- rock-salt InN in Fm-3m, (001) surface, 13.9 Å film: GGA-PBEsol mean nearest-neighbour distance 2.308 Å, film thickness measured between the outermost atomic centers 11.58 Å, smallest interatomic separation 2.298 Å
- Ag3Sb in Pmmn, (100) surface, 4.9 Å film: PBEsol+D3 WF 4.43 eV